First-principles data

Crystal & Theory & Remark & Result \\
\hline
glassy B₅Co₁₇Pt₂₄W₅₄ & r²SCAN & a learned potential made the glass; some cells are partly ordered; this method failed its lab check & vibrational thermal conductivity at 300 K 0.51 W/(m K) \\
N₃₅Si₅Ta₁₀Zr₅₀ glass & r²SCAN & a learned potential made the glass & harmonic heat capacity (500 K) 0.333 J/(g K); harmonic heat capacity (600 K) 0.340 J/(g K) \\